Calculated properties

| formula | space group | case | measured | theory | remark | result |
|---|---|---|---|---|---|---|
| HfV2NiSi4 | No. 6 | - | - | r2SCAN meta-GGA | - | electronic density of states near the Fermi level (within about 0.2 eV) 0.567 states/eV per atom |
| RuCo6Ag3 | P3m1 | +3.6% uniaxial strain along [1-100] | - | HSE06 hybrid DFT | - | electronic density of states near the Fermi level (within about 0.2 eV) 0.319 states/eV per atom; degree of spin polarisation around EF -25.15 %; maximum local spin moment 2.379 Bohr magnetons |
| Nb2ZrSeTe5 | No. 156 | biaxial ε∥ = -2.4%, (0001) plane | - | MGGAC | - | electronic density of states near the Fermi level (within about 0.2 eV) 0.595 states/eV per atom |
| Li2RhGa | F-43m | +1.2% biaxial strain in the (001) plane | - | HSE12s | - | electronic density of states near the Fermi level (within about 0.2 eV) 0.277 states/eV per atom; mean carrier speed at the Fermi energy 9.290 10⁵ m/s; E_strain -0.020 meV/atom; mean biaxial stress (tension positive) 0.581 GPa |
| Sb2Se5 | C2/m | - | - | BEEF-vdW | - | electronic density of states near the Fermi level (within about 0.2 eV) 0.056 states/eV per atom |
| Sr2Pt | R-3m | - | - | r2SCAN meta-GGA | - | electronic density of states near the Fermi level (within about 0.2 eV) 0.377 states/eV per atom; mean carrier speed at the Fermi energy 5.246 10⁵ m/s |
| CeIrAl4Ga2 | No. 123 | P = 6 GPa | - | DFT (PBEsol) | - | electronic density of states near the Fermi level (within about 0.2 eV) 0.794 states/eV per atom |
| ordered Ga2S2Se0.5Te0.5 | No. 12 | P = 12 GPa | - | rev-vdW-DF2 | - | electronic density of states near the Fermi level (within about 0.2 eV) 0.381 states/eV per atom |
| NiSi2 | Fm-3m | +1.5% biaxial strain in the (001) plane | - | DFT-LDA | - | electronic density of states near the Fermi level (within about 0.2 eV) 0.292 states/eV per atom; mean carrier speed at the Fermi energy 6.650 10⁵ m/s; E_strain 2.162 meV/atom; mean biaxial stress (tension positive) 2.201 GPa |
| Pd5Cu3 | No. 123 | at the lattice parameters of Au5Cu3 | - | HSEsol | - | electronic density of states near the Fermi level (within about 0.2 eV) 0.426 states/eV per atom |
| Mn3FeHg2Al2 | No. 69 | - | - | optPBE-vdW | - | electronic density of states near the Fermi level (within about 0.2 eV) 0.575 states/eV per atom; degree of spin polarisation around EF -33.06 %; maximum local spin moment 3.016 Bohr magnetons |
| Hf2NbTe6 | No. 12 | - | - | rVV10 | - | electronic density of states near the Fermi level (within about 0.2 eV) 0.542 states/eV per atom; Voigt–Reuss–Hill shear modulus 14.08 GPa; Young's modulus (Voigt–Reuss–Hill average) 36.42 GPa; ν_VRH 0.293 |
| L12 CoPt3 | - | uniaxial strain ε = -1% along [001] | unstrained CoPt3 (L1_2 ordered, Pm-3m): ordered moment = 1.64 μB (for Co, bulk, chemically ordered, polarized neutron scattering) | MS-PBEl | - | electronic density of states near the Fermi level (within about 0.2 eV) 1.358 states/eV per atom; mean carrier speed at the Fermi energy 3.279 10⁵ m/s; degree of spin polarisation around EF -48.96 %; maximum local spin moment 2.181 Bohr magnetons |
| LaPtGe2Si | No. 107 | - | - | DFT (PBEsol) | - | electronic density of states near the Fermi level (within about 0.2 eV) 0.274 states/eV per atom |
| Eu2MgZnAl6 | C222 | +1.5% biaxial strain in the (100) plane | - | r2SCAN meta-GGA | doubtful | electronic density of states near the Fermi level (within about 0.2 eV) 0.524 states/eV per atom |
| NbCoCu4 | No. 216 | - | - | rMS-RPBEl | - | electronic density of states near the Fermi level (within about 0.2 eV) 0.402 states/eV per atom |
| CoPt3Ni2Si3 | No. 44 | uniaxial strain ε = +0.5% along [001] | - | DFT (PBEsol) | - | electronic density of states near the Fermi level (within about 0.2 eV) 0.699 states/eV per atom; E_strain 0.240 meV/atom; axial stress under uniaxial loading (tensile positive) 0.961 GPa |
| Pt3Se2 | R32 | - | - | HSE06 hybrid DFT | - | electronic density of states near the Fermi level (within about 0.2 eV) 0.339 states/eV per atom; Voigt–Reuss–Hill shear modulus 31.90 GPa; Young's modulus (Voigt–Reuss–Hill average) 88.41 GPa; c11 185.3 GPa; c12 117.7 GPa; c13 81.78 GPa |
| InTe | Fm-3m | +2% uniaxial strain along [110] | - | r2SCAN meta-GGA | - | electronic density of states near the Fermi level (within about 0.2 eV) 0.478 states/eV per atom; mean carrier speed at the Fermi energy 9.403 10⁵ m/s; E_strain 1.535 meV/atom; axial stress under uniaxial loading (tensile positive) 0.756 GPa |
| Co2Cu2Al3 | No. 107 | - | - | optB88-vdW | - | electronic density of states near the Fermi level (within about 0.2 eV) 0.452 states/eV per atom; degree of spin polarisation around EF 5.84 %; maximum local spin moment 0.462 Bohr magnetons |
| Ti2NbSiGe5 | No. 5 | P = 8 GPa | - | r²SCAN+rVV10 | - | electronic density of states near the Fermi level (within about 0.2 eV) 0.292 states/eV per atom |
| PtPd5 | No. 189 | - | - | DFT-LDA | - | electronic density of states near the Fermi level (within about 0.2 eV) 2.222 states/eV per atom |
| Mn4CoAl5 | No. 123 | biaxial ε∥ = +1%, (001) plane | - | r2SCAN meta-GGA | - | electronic density of states near the Fermi level (within about 0.2 eV) 0.475 states/eV per atom; degree of spin polarisation around EF -35.22 %; maximum local spin moment 2.856 Bohr magnetons; E_strain 1.663 meV/atom; mean biaxial stress (tension positive) 2.084 GPa |
| Ta8Co | No. 139 | biaxial ε∥ = -3%, (001) plane | - | HSE06 hybrid DFT | - | electronic density of states near the Fermi level (within about 0.2 eV) 0.634 states/eV per atom; E_strain 31.83 meV/atom; mean biaxial stress (tension positive) -10.60 GPa |
| Fe3Pt2Ni | C2/m | at 3 GPa | - | r2SCAN meta-GGA | - | electronic density of states near the Fermi level (within about 0.2 eV) 0.556 states/eV per atom; degree of spin polarisation around EF -49.26 %; maximum local spin moment 3.163 Bohr magnetons |
| PtCu | No. 65 | - | - | vdW-DF3-opt1 | - | electronic density of states near the Fermi level (within about 0.2 eV) 0.679 states/eV per atom |
| VPd3 | No. 221 | uniaxial strain ε = +4.5% along [001] | - | r2SCAN meta-GGA | doubtful: the cells may be in different spin or electronic states, so their differences needn't come from the stated change | electronic density of states near the Fermi level (within about 0.2 eV) 0.886 states/eV per atom; mean carrier speed at the Fermi energy 2.954 10⁵ m/s; degree of spin polarisation around EF 59.80 %; maximum local spin moment 1.747 Bohr magnetons; E_strain -0.488 meV/atom; axial stress under uniaxial loading (tensile positive) 6.755 GPa |
| VNiGa | No. 194 | - | - | HSE06 hybrid DFT | - | electronic density of states near the Fermi level (within about 0.2 eV) 0.648 states/eV per atom; Voigt–Reuss–Hill shear modulus 64.09 GPa; Young's modulus (Voigt–Reuss–Hill average) 172.5 GPa; c11 333.5 GPa; c12 150.0 GPa; c13 114.8 GPa |
| Sc2InN | R-3m | +2% uniaxial strain along [0001] | - | MN15-L | - | electronic density of states near the Fermi level (within about 0.2 eV) 0.479 states/eV per atom; mean carrier speed at the Fermi energy 4.927 10⁵ m/s |
| Sr2CoO3H | No. 71 | - | - | rMS-RPBEl | - | electronic density of states near the Fermi level (within about 0.2 eV) 0.279 states/eV per atom; degree of spin polarisation around EF -67.25 %; maximum local spin moment 0.474 Bohr magnetons |
| rock-salt zinc monoselenide | - | - | - | HSE06 hybrid DFT | - | electronic density of states near the Fermi level (within about 0.2 eV) 0.137 states/eV per atom |
| W2ReTe4Se2 | No. 156 | - | - | rVV10 | - | electronic density of states near the Fermi level (within about 0.2 eV) 0.257 states/eV per atom |